Relaxed structures from a DFT study of Zn on Al's site near the interface of amorphous Al2O3 on amorphous InGa3Zn2O8

They can include metastable forms and reference structures, such as a clean host or a free molecule. Learned potentials proposed many of the starting structures, and made any amorphous part.

A periodic cell (Al51Ga30In10O158Zn21, charge +2, net moment 1 μB), relaxed in r2SCAN:
270
Lattice="11 0 0 0 11 0 0 0 25.3497" pbc="T T T"
O 7.883 9.371 0.226
Ga 8.353 3.894 0.289
O 0.312 9.91 0.301
In 2.542 3.905 0.445
Zn 7.573 0.317 0.651
Zn 3.62 0.658 0.709
O 5.593 7.23 0.708
Ga 9.614 9.086 0.933
Ga 5.554 5.248 0.955
Ga 3.474 7.36 1.043
O 8.997 5.452 1.121
O 5.827 3.186 1.218
O 3.704 5.475 1.181
In 0.025 6.19 1.244
O 1.549 7.73 1.215
O 9.034 2.786 1.608
O 3.027 2.285 1.683
Zn 10.979 2.879 1.714
O 3.342 10.064 1.744
O 0.417 0.996 1.795
Zn 1.481 9.697 1.923
O 9.032 10.545 2.129
O 6.313 0.334 2.153
O 0.842 4.479 2.326
O 9.9 7.777 2.324
Ga 6.066 2.067 2.618
Zn 8.335 6.367 2.739
O 6.035 5.511 2.79
O 3.974 7.797 2.838
O 7.304 7.971 3.082
Ga 10.328 0.363 3.166
Zn 8.758 3.57 3.303
Ga 5.672 7.277 3.376
In 7.337 9.994 3.423
Ga 2.845 1.992 3.459
Ga 3.901 9.845 3.476
O 0.418 9.818 3.617
O 4.673 2.515 3.866
Zn 4.792 4.534 3.851
O 0.998 6.724 3.897
O 7.293 2.402 3.967
Ga 10.734 8.063 3.956
O 2.896 0.327 4.135
Ga 1.309 4.83 4.085
O 8.784 5.184 4.249
O 10.013 1.844 4.284
Zn 2.815 7.165 4.378
O 5.489 9.758 4.391
O 1.795 2.97 4.568
O 3.187 5.237 4.741
O 8.672 10.646 4.932
O 3.058 8.916 5.102
Zn 1.66 10.31 5.148
Ga 8.318 1.472 5.245
O 5.313 7.224 5.233
Ga 5.513 2.418 5.568
O 5.921 4.245 5.595
O 10.049 7.972 5.627
Zn 10.73 2.902 5.832
O 0.545 4.699 5.824
Ga 4.775 8.885 6.014
In 7.851 4.92 6.114
O 6.685 1.154 6.201
Zn 4.769 5.808 6.323
O 8.79 2.849 6.502
In 2.438 3.847 6.546
Zn 10.752 6.315 6.598
O 4.058 2.458 6.732
In 9.062 9.486 6.67
O 0.562 10.302 6.676
O 4.624 10.473 7.034
O 7.033 9.082 7.184
O 0.939 2.469 7.43
O 9.14 5.753 7.421
O 1.341 7.064 7.451
Ga 6.413 10.802 7.533
O 6.289 5.958 7.628
Zn 1.484 0.603 7.732
O 3.659 5.12 7.74
O 4.274 8.042 7.81
Ga 0.843 8.758 7.75
O 8.655 0.186 8.072
Ga 4.421 1.889 8.432
In 8.012 2.256 8.464
O 10.1 8.883 8.462
Zn 2.883 6.792 8.685
Ga 3.877 9.797 8.667
O 6.119 1.239 8.762
In 6.187 7.81 8.847
O 3.115 0.716 8.855
O 7.057 4.136 8.912
Ga 5.275 4.817 8.932
O 2.048 9.473 8.9
Ga 0.319 2.746 9.196
Zn 8.799 5.218 9.229
O 9.597 3.274 9.519
O 0.189 0.862 9.633
O 5.559 9.757 9.594
O 4.453 3.269 9.658
O 1.604 3.94 9.779
Ga 9.525 10.928 9.751
O 7.844 7.188 9.926
Ga 9.54 7.905 9.922
O 4.889 6.306 9.955
O 10.226 6.254 10.213
Zn 1.869 0.02 10.319
O 8.2 1.06 10.54
Zn 6.29 0.295 10.612
O 2.28 6.933 10.65
Ga 3.041 3.307 10.831
O 9.731 9.485 10.966
In 0.834 5.416 11.149
O 3.015 9.83 11.284
O 2.405 1.7 11.456
In 9.138 2.609 11.703
Ga 4.309 6.407 11.726
Zn 7.743 6.316 11.76
Ga 2.192 8.35 11.907
O 0.084 3.443 11.965
O 3.48 4.664 12.019
O 5.274 1.063 12.062
O 8.192 4.478 12.123
O 5.989 6.969 12.35
Zn 3.636 0.192 12.52
Ga 1.014 1.547 12.733
O 10.246 1.048 12.797
Ga 9.804 9.121 12.826
O 8.443 7.857 12.926
O 3.446 7.507 13.005
O 0.611 8.409 12.963
O 0.645 5.748 13.15
Ga 6.157 1.877 13.416
O 1.923 0.054 13.471
Ga 6.676 8.26 13.521
O 8.005 2.121 13.607
O 5.954 3.691 13.642
Zn 4.074 4.134 13.754
Al 7.771 4.13 13.823
O 6.543 10.06 13.77
Zn 0.141 4.078 13.87
O 1.494 2.731 14.013
Al 0.709 7.091 14.209
O 9.675 10.025 14.42
Ga 9.408 0.944 14.563
O 9.39 4.125 14.673
O 7.419 5.663 14.758
Al 3.713 7.519 14.829
O 4.175 5.713 15
O 5.504 1.376 15.125
O 5.732 7.642 15.087
O 3.346 9.325 15.086
Al 1.974 10.478 15.114
O 2.059 6.813 15.263
O 10.332 7.279 15.259
Al 6.462 10.857 15.314
O 3.3 3.434 15.524
Al 5.838 5.815 15.631
Al 8.797 6.442 15.646
O 10.532 1.937 15.824
Al 1.482 2.495 15.815
Al 2.539 5.139 15.834
O 8.06 0.384 15.911
O 0.842 4.281 15.869
Al 9.944 8.975 15.893
O 0.661 9.659 16.043
O 2.297 0.933 16.054
O 8.286 8.175 16.076
Al 4.801 2.706 16.178
Al 9.779 3.568 16.375
O 5.828 4.138 16.468
O 5.744 9.815 16.518
Al 6.614 8.222 16.712
Al 4.069 9.378 16.713
O 8.117 2.884 17
O 8.986 5.214 16.963
O 4.044 7.659 16.988
O 6.651 6.389 17.202
Al 7.323 4.441 17.378
Al 8.033 1.215 17.481
O 2.615 5.295 17.586
O 4.375 1.962 17.683
O 2.951 10.198 17.689
O 1.6 2.571 17.765
Al 1.173 9.635 17.776
Al 2.749 1.032 17.924
Al 2.888 6.97 18.112
O 10.387 3.487 18.182
O 10.263 9.129 18.166
O 6.606 0.63 18.33
Al 1.249 4.338 18.346
O 1.46 7.974 18.259
O 6.916 8.569 18.44
O 9.421 0.818 18.512
O 0.967 0.225 18.595
Al 10.986 1.815 18.552
O 0.196 5.755 18.588
Al 9.531 5.095 18.923
Al 7.316 6.863 18.912
Al 10.811 7.464 18.972
O 7.538 4.817 19.102
O 9.057 6.889 19.099
Al 5.215 1.597 19.238
Al 6.45 10.095 19.334
Al 9.52 10.246 19.382
O 3.453 0.965 19.689
O 3.538 6.758 19.735
O 4.851 9.327 19.746
O 1.957 4.234 20.064
O 6.076 2.895 20.191
O 6.085 6.518 20.171
O 0.541 1.909 20.259
O 8.001 10.001 20.26
Al 1.07 0.159 20.483
Al 6.25 4.697 20.547
O 5.763 0.452 20.603
Al 4.86 7.762 20.589
O 2.2 9.747 20.618
O 9.868 4.742 20.65
O 0.237 7.516 20.708
Al 3.878 10.517 20.684
Al 3.007 5.471 20.81
O 10.501 10.361 20.817
Al 1.396 3.022 21.253
O 4.46 4.618 21.38
Al 0.117 5.835 21.531
Al 6.689 1.741 21.557
Al 1.787 8.167 21.552
O 6.403 8.461 21.786
O 1.873 6.246 21.912
O 3.677 8.138 21.9
O 8.376 2.378 21.963
O 7.292 4.892 22.048
Al 7.745 9.661 21.972
Al 8.976 4.232 22.104
O 1.107 0.436 22.282
O 2.78 2.478 22.278
O 0.468 3.966 22.387
O 3.991 10.932 22.495
Al 10.729 10.229 22.636
Al 4.236 3.416 22.678
O 7.091 0.13 22.775
O 9.864 5.979 22.819
O 9.205 9.088 22.787
O 5.715 2.466 22.873
Al 2.577 0.848 23.062
O 0.918 8.856 23.06
Al 6.679 5.763 23.463
O 5.086 6.339 23.459
Al 4.278 7.845 23.503
Al 5.452 10.834 23.52
Al 8.802 1.766 23.585
Al 9.353 7.466 23.573
O 10.088 0.569 23.935
O 9.354 3.603 23.947
O 5.537 9.1 23.993
Al 0.131 3.981 24.079
O 7.682 7.106 24.061
O 4.128 3.499 24.447
O 2.189 0.557 24.719
O 2.991 8.046 24.669
Al 5.767 2.586 24.783
Al 1.161 8.414 24.805
O 5.196 0.842 24.931
O 7.593 1.947 24.88
O 6.732 4.601 24.855
O 1.002 5.191 24.988
O 10.377 7.709 25.002
O 0.622 2.626 25.113
Al 6.681 8.197 25.064
Al 0.497 0.769 25.277

A periodic cell (Al51Ga30In10O158Zn21, charge +3), relaxed in r2SCAN:
270
Lattice="11 0 0 0 11 0 0 0 25.3497" pbc="T T T"
Ga 8.357 3.866 0.214
O 7.877 9.38 0.228
O 0.279 9.897 0.294
In 2.508 3.893 0.434
Zn 7.573 0.328 0.724
Zn 3.595 0.669 0.695
O 5.587 7.157 0.665
Ga 9.589 9.085 0.942
Ga 5.531 5.202 0.972
Ga 3.411 7.317 1.028
O 8.932 5.442 1.147
O 5.793 3.19 1.219
O 3.674 5.45 1.191
In 10.98 6.179 1.247
O 1.507 7.72 1.216
O 9.008 2.819 1.604
O 2.98 2.284 1.68
Zn 10.955 2.859 1.707
O 3.294 10.095 1.746
O 0.369 0.976 1.78
Zn 1.439 9.713 1.915
O 8.994 10.551 2.144
O 6.276 0.343 2.186
O 0.775 4.471 2.343
O 9.863 7.776 2.335
Ga 6.041 2.084 2.628
O 6.007 5.512 2.8
Zn 8.293 6.392 2.753
O 3.943 7.804 2.791
O 7.244 7.998 3.015
Ga 10.292 0.372 3.181
Zn 8.708 3.655 3.272
Ga 5.628 7.282 3.353
Ga 2.817 2.009 3.461
Ga 3.865 9.872 3.464
In 7.305 10.004 3.464
O 0.381 9.82 3.617
O 4.644 2.532 3.863
O 7.288 2.453 3.941
Zn 4.765 4.555 3.882
O 0.957 6.716 3.894
Ga 10.706 8.064 3.966
O 2.868 0.348 4.15
Ga 1.266 4.828 4.094
O 10.011 1.866 4.29
O 8.723 5.236 4.285
Zn 2.783 7.158 4.323
O 5.442 9.745 4.392
O 1.776 2.99 4.58
O 3.151 5.249 4.752
O 8.673 10.675 4.929
O 2.993 8.913 5.051
Zn 1.616 10.325 5.137
Ga 8.306 1.517 5.217
O 5.252 7.23 5.197
Ga 5.469 2.432 5.569
O 5.875 4.249 5.611
O 10.035 7.982 5.646
O 0.514 4.709 5.848
Zn 10.691 2.912 5.867
Ga 4.67 8.866 5.988
O 6.651 1.141 6.115
In 7.789 4.946 6.165
Zn 4.751 5.853 6.359
O 8.747 2.872 6.507
In 2.432 3.856 6.553
Zn 10.743 6.334 6.611
O 4.029 2.436 6.74
In 9.122 9.561 6.695
O 0.576 10.289 6.704
O 4.571 10.454 7.003
O 7.087 9.144 7.211
O 0.94 2.469 7.434
O 9.155 5.737 7.449
O 1.355 7.048 7.445
Ga 6.354 10.815 7.417
O 6.276 5.995 7.598
Zn 1.504 0.608 7.736
O 3.658 5.111 7.747
O 4.239 8.04 7.777
Ga 0.867 8.745 7.782
O 8.81 0.245 8.075
Ga 4.434 1.895 8.444
In 8.038 2.232 8.498
O 10.122 8.84 8.461
O 6.128 1.184 8.711
Zn 2.907 6.755 8.711
Ga 3.873 9.786 8.665
In 6.194 7.82 8.788
O 3.13 0.713 8.864
Ga 5.395 4.826 8.924
O 2.056 9.464 8.939
O 7.122 4.06 9.013
Ga 0.356 2.737 9.209
Zn 8.777 5.175 9.257
O 4.499 3.287 9.643
O 9.646 3.254 9.557
O 5.502 9.705 9.629
O 0.237 0.871 9.684
O 1.624 3.947 9.798
Ga 9.57 10.941 9.78
O 4.872 6.309 9.94
O 7.821 7.22 9.931
Ga 9.525 7.902 9.92
Zn 1.898 0.029 10.338
O 10.159 6.228 10.258
Zn 6.299 0.247 10.578
O 8.204 1.036 10.55
O 2.197 6.941 10.615
Ga 3.091 3.335 10.819
O 9.766 9.478 10.97
In 0.807 5.411 11.147
O 2.998 9.839 11.336
O 2.453 1.732 11.465
In 9.15 2.598 11.699
Ga 4.402 6.383 11.742
Zn 7.818 6.317 11.753
Ga 2.205 8.316 11.892
O 5.316 1.048 12.046
O 0.092 3.459 12.015
O 3.53 4.673 12.024
O 8.225 4.473 12.135
O 6.059 6.928 12.378
Zn 3.673 0.215 12.52
Ga 1.033 1.576 12.705
O 10.275 1.039 12.79
Ga 9.844 9.13 12.829
O 8.495 7.848 12.94
O 3.495 7.493 12.97
O 0.65 8.422 12.99
O 0.65 5.763 13.154
Ga 6.193 1.865 13.402
O 1.97 0.1 13.479
Ga 6.731 8.25 13.53
O 8.04 2.121 13.615
O 5.984 3.679 13.643
Zn 4.102 4.122 13.755
Al 7.794 4.124 13.828
O 6.582 10.049 13.768
Zn 0.182 4.086 13.888
O 1.511 2.712 14.026
Al 0.729 7.099 14.227
O 9.7 10.025 14.429
Ga 9.435 0.94 14.563
O 9.418 4.134 14.685
O 7.45 5.655 14.769
Al 3.749 7.518 14.799
O 4.207 5.712 14.993
O 5.53 1.367 15.111
O 5.761 7.638 15.086
O 3.378 9.322 15.075
Al 2.005 10.474 15.11
O 2.1 6.817 15.248
O 10.364 7.278 15.294
Al 6.491 10.849 15.308
O 3.327 3.436 15.527
Al 5.864 5.814 15.634
Al 8.823 6.444 15.656
O 10.556 1.945 15.828
Al 1.514 2.494 15.817
O 0.876 4.294 15.841
Al 2.584 5.151 15.835
O 8.082 0.384 15.913
Al 9.966 8.979 15.911
O 0.694 9.659 16.034
O 2.32 0.928 16.061
O 8.305 8.174 16.08
Al 4.83 2.699 16.165
Al 9.784 3.558 16.384
O 5.848 4.136 16.469
O 5.775 9.812 16.52
Al 6.637 8.218 16.724
Al 4.103 9.371 16.707
O 8.132 2.884 17.002
O 9.014 5.215 16.972
O 4.081 7.656 16.994
O 6.681 6.383 17.206
Al 7.341 4.445 17.38
Al 8.041 1.212 17.482
O 2.627 5.309 17.592
O 4.389 1.95 17.663
O 2.975 10.191 17.677
O 1.624 2.578 17.762
Al 1.199 9.633 17.763
Al 2.77 1.027 17.919
Al 2.931 6.985 18.133
O 10.271 9.121 18.13
O 10.412 3.487 18.182
O 1.474 7.967 18.247
O 6.616 0.631 18.342
Al 1.285 4.333 18.361
O 9.448 0.822 18.49
Al 0.008 1.812 18.543
O 6.941 8.56 18.459
O 0.993 0.224 18.585
O 0.21 5.739 18.628
Al 9.531 5.065 18.948
Al 7.319 6.851 18.928
Al 10.828 7.461 18.941
O 7.579 4.801 19.104
O 9.079 6.879 19.114
Al 5.216 1.584 19.213
Al 6.472 10.088 19.359
Al 9.539 10.252 19.355
O 3.474 0.964 19.68
O 4.835 9.354 19.702
O 3.556 6.799 19.762
O 6.034 2.928 20.148
O 1.982 4.24 20.074
O 6.056 6.467 20.124
O 8.036 10.073 20.246
O 0.558 1.909 20.254
Al 1.087 0.157 20.477
Al 6.24 4.714 20.533
O 5.782 0.472 20.63
Al 4.967 7.815 20.647
O 2.221 9.752 20.617
O 9.85 4.7 20.679
O 0.262 7.495 20.685
Al 3.897 10.524 20.692
Al 3.033 5.495 20.803
O 10.54 10.313 20.778
Al 1.405 3.024 21.26
O 4.454 4.631 21.423
Al 6.644 1.822 21.492
Al 0.11 5.796 21.555
Al 1.819 8.186 21.558
O 6.319 8.591 21.66
O 1.866 6.278 21.878
O 3.676 8.154 21.915
Al 7.702 9.593 21.921
O 8.329 2.343 21.97
O 7.266 4.88 22.044
Al 8.931 4.178 22.145
O 1.099 0.415 22.276
O 2.777 2.449 22.273
O 0.515 4.007 22.393
O 4.005 10.923 22.508
Al 10.715 10.196 22.607
Al 4.214 3.399 22.683
O 9.189 9.066 22.731
O 9.856 6.04 22.775
O 7.189 0.114 22.863
O 5.7 2.455 22.861
O 0.904 8.836 23.049
Al 2.569 0.821 23.064
O 5.093 6.411 23.443
Al 8.534 1.373 23.474
Al 6.677 5.764 23.464
Al 4.288 7.939 23.528
Al 9.332 7.483 23.562
Al 5.465 10.829 23.551
O 10.032 0.485 23.886
O 9.327 3.749 23.931
Al 0.092 3.965 24.076
O 7.66 7.121 24.051
O 5.477 9.155 24.152
O 4.11 3.514 24.442
O 2.155 0.542 24.716
O 2.955 8.016 24.663
Al 5.755 2.607 24.783
O 6.691 4.575 24.83
Al 1.127 8.397 24.803
O 5.17 0.879 24.927
O 7.587 1.93 24.882
O 0.97 5.171 25
O 10.345 7.699 25.004
O 0.569 2.598 25.093
Al 6.669 8.207 25.084
Al 0.447 0.752 25.251

A periodic cell (Al51Ga30In10O158Zn21, net moment 1 μB), relaxed in r2SCAN:
270
Lattice="11 0 0 0 11 0 0 0 25.3497" pbc="T T T"
Ga 8.354 3.896 0.233
O 7.857 9.372 0.227
O 0.269 9.898 0.281
In 2.501 3.898 0.44
Zn 7.557 0.325 0.718
Zn 3.591 0.671 0.682
O 5.605 7.192 0.752
Ga 9.574 9.082 0.929
Ga 5.531 5.231 0.965
Ga 3.417 7.337 1.012
O 5.776 3.186 1.212
O 3.673 5.465 1.163
O 8.936 5.454 1.164
O 1.497 7.72 1.199
In 10.968 6.181 1.25
O 8.968 2.81 1.614
O 2.977 2.283 1.677
Zn 10.914 2.857 1.7
O 3.282 10.092 1.722
O 0.347 0.975 1.765
Zn 1.429 9.705 1.9
O 8.972 10.546 2.138
O 6.266 0.344 2.184
O 0.777 4.453 2.325
O 9.853 7.787 2.327
Ga 6.031 2.088 2.622
O 5.997 5.5 2.805
Zn 8.288 6.394 2.773
O 3.909 7.812 2.788
O 7.248 7.989 3.118
Ga 10.275 0.368 3.165
Zn 8.687 3.666 3.279
Ga 5.607 7.281 3.325
Ga 3.838 9.848 3.446
Ga 2.815 2.004 3.459
In 7.279 10.006 3.477
O 0.368 9.822 3.598
O 7.27 2.446 3.948
O 4.639 2.533 3.866
Zn 4.764 4.568 3.908
O 0.942 6.708 3.874
Ga 10.701 8.062 3.959
O 2.854 0.333 4.124
Ga 1.258 4.803 4.078
O 10.003 1.859 4.276
O 8.719 5.23 4.307
Zn 2.785 7.129 4.346
O 5.407 9.758 4.392
O 1.746 2.937 4.581
O 3.098 5.2 4.678
O 8.666 10.678 4.923
O 2.941 8.911 5.048
Zn 1.59 10.343 5.125
Ga 8.309 1.519 5.216
O 5.14 7.216 5.159
Ga 5.492 2.441 5.561
O 5.904 4.254 5.622
O 10.028 7.993 5.635
O 0.52 4.69 5.827
Zn 10.712 2.894 5.861
Ga 4.615 8.852 5.976
O 6.652 1.131 6.11
In 7.814 4.978 6.213
Zn 4.809 5.85 6.409
O 8.762 2.854 6.509
In 2.442 3.86 6.531
Zn 10.751 6.325 6.589
O 4.048 2.434 6.731
In 9.136 9.576 6.695
O 0.535 10.295 6.681
O 4.545 10.445 6.993
O 7.102 9.161 7.205
O 0.962 2.441 7.438
O 1.361 7.052 7.432
Ga 6.321 10.806 7.401
O 9.2 5.722 7.484
O 6.322 6.008 7.644
O 3.644 5.091 7.745
Ga 0.862 8.736 7.749
Zn 1.52 0.567 7.757
O 4.227 8.048 7.794
O 8.859 0.252 8.092
Ga 4.453 1.925 8.444
In 8.055 2.222 8.5
O 10.13 8.83 8.462
O 6.138 1.178 8.699
Zn 2.9 6.714 8.688
Ga 3.871 9.789 8.678
In 6.199 7.822 8.774
O 3.162 0.742 8.887
Ga 5.466 4.833 8.945
O 2.028 9.558 8.861
O 7.146 4.003 9.089
Ga 0.384 2.729 9.207
Zn 8.787 5.138 9.258
O 9.675 3.23 9.561
O 5.517 9.716 9.61
O 0.259 0.874 9.719
O 4.521 3.301 9.655
O 1.638 3.954 9.799
Ga 9.595 10.943 9.798
Ga 9.526 7.903 9.918
O 4.889 6.301 9.963
O 7.803 7.309 9.976
O 10.096 6.223 10.341
Zn 1.924 0.048 10.355
Zn 6.312 0.247 10.565
O 8.218 1.02 10.57
O 2.136 6.963 10.577
Ga 3.105 3.348 10.817
O 9.804 9.479 10.981
In 0.795 5.413 11.144
O 3.032 9.811 11.283
O 2.483 1.742 11.482
In 9.166 2.6 11.701
Zn 7.879 6.318 11.742
Ga 4.466 6.37 11.763
Ga 2.219 8.307 11.873
O 0.118 3.44 11.987
O 3.549 4.681 12.032
O 5.331 1.025 12.051
O 8.243 4.465 12.153
O 6.109 6.903 12.412
Zn 3.679 0.182 12.505
Ga 1.062 1.575 12.73
O 10.294 1.049 12.811
Ga 9.872 9.134 12.841
O 3.518 7.489 12.954
O 8.532 7.847 12.963
O 0.673 8.424 12.996
O 0.636 5.766 13.154
Ga 6.198 1.859 13.402
O 1.972 0.074 13.466
O 8.041 2.106 13.617
Ga 6.767 8.235 13.552
O 5.986 3.671 13.653
Zn 4.099 4.117 13.765
Al 7.803 4.122 13.838
O 6.598 10.035 13.779
Zn 0.168 4.092 13.885
O 1.526 2.751 14.023
Al 0.729 7.098 14.225
O 9.707 10.027 14.445
Ga 9.447 0.943 14.573
O 9.42 4.109 14.691
O 7.455 5.655 14.776
Al 3.759 7.519 14.793
O 4.214 5.714 14.997
O 5.535 1.362 15.115
O 5.765 7.638 15.095
O 3.393 9.32 15.075
Al 2.021 10.481 15.104
O 2.109 6.817 15.235
O 10.371 7.28 15.306
Al 6.498 10.844 15.313
O 3.337 3.442 15.533
Al 5.87 5.816 15.642
Al 8.825 6.445 15.666
O 10.567 1.943 15.838
Al 1.51 2.51 15.819
Al 2.579 5.155 15.848
O 8.084 0.384 15.922
O 0.886 4.299 15.89
Al 9.975 8.982 15.938
O 2.323 0.946 16.043
O 0.708 9.662 16.025
O 8.303 8.175 16.078
Al 4.837 2.699 16.168
Al 9.796 3.564 16.391
O 5.854 4.136 16.475
O 5.778 9.809 16.52
Al 6.639 8.217 16.738
Al 4.106 9.368 16.719
O 8.131 2.881 17.005
O 9.012 5.21 16.97
O 4.083 7.656 17.005
O 6.684 6.384 17.21
Al 7.349 4.445 17.388
Al 8.037 1.212 17.491
O 2.648 5.318 17.601
O 4.395 1.949 17.663
O 2.966 10.203 17.654
O 1.631 2.578 17.767
Al 1.207 9.638 17.755
Al 2.769 1.03 17.912
O 10.264 9.131 18.099
O 10.409 3.484 18.185
Al 2.932 6.992 18.151
O 1.473 7.974 18.232
O 6.614 0.622 18.344
Al 1.276 4.351 18.342
O 9.452 0.828 18.484
Al 0.013 1.819 18.538
O 6.944 8.562 18.465
O 0.988 0.227 18.576
O 0.202 5.748 18.584
Al 7.326 6.856 18.943
Al 9.54 5.083 18.952
Al 10.831 7.457 18.954
O 7.583 4.801 19.109
O 9.075 6.888 19.11
Al 5.217 1.571 19.22
Al 9.54 10.256 19.345
Al 6.464 10.074 19.389
O 3.477 0.954 19.674
O 4.813 9.363 19.664
O 3.535 6.811 19.781
O 6.041 2.925 20.138
O 1.964 4.257 20.07
O 6.04 6.462 20.108
O 0.561 1.91 20.249
O 8.047 10.098 20.238
Al 1.08 0.16 20.474
Al 6.227 4.717 20.535
O 5.79 0.476 20.635
O 2.198 9.752 20.599
O 9.87 4.708 20.673
O 0.275 7.508 20.676
Al 4.987 7.845 20.652
Al 3.874 10.493 20.682
Al 3.02 5.506 20.826
O 10.533 10.329 20.769
Al 1.388 3.042 21.252
O 4.447 4.615 21.399
Al 6.647 1.832 21.491
Al 0.121 5.839 21.538
Al 1.815 8.16 21.539
O 6.331 8.598 21.633
O 1.876 6.253 21.936
O 3.673 8.193 21.9
Al 7.693 9.581 21.901
O 8.33 2.352 21.978
O 7.266 4.888 22.042
Al 8.953 4.221 22.148
O 1.093 0.415 22.274
O 2.766 2.457 22.26
O 0.486 3.983 22.403
O 3.998 10.935 22.494
Al 10.712 10.186 22.592
Al 4.205 3.408 22.676
O 9.183 9.063 22.723
O 9.852 6.043 22.765
O 7.185 0.106 22.863
O 5.699 2.474 22.854
O 0.901 8.837 23.041
Al 2.563 0.83 23.052
Al 8.52 1.365 23.469
Al 6.648 5.769 23.458
O 5.072 6.388 23.46
Al 4.281 7.909 23.501
Al 5.456 10.802 23.538
Al 9.313 7.479 23.555
O 10.024 0.483 23.879
O 9.313 3.774 23.948
Al 0.08 3.969 24.081
O 7.647 7.115 24.056
O 5.445 9.144 24.166
O 4.091 3.494 24.437
O 2.947 8.015 24.649
O 2.145 0.557 24.705
Al 5.749 2.603 24.777
O 6.685 4.58 24.838
Al 1.12 8.39 24.787
O 5.165 0.871 24.909
O 7.577 1.922 24.875
O 0.961 5.171 25.004
O 10.333 7.702 24.993
O 0.548 2.599 25.095
Al 6.641 8.196 25.084
Al 0.436 0.753 25.239
